Simulation summary

Calculations on interstitial Ru in diamond cubic Si in Fd-3m (in its lowest form at each charge) with HSE yield an isotropic elastic dipole in charge state 0 (positive for lattice expansion) of 1.7 eV.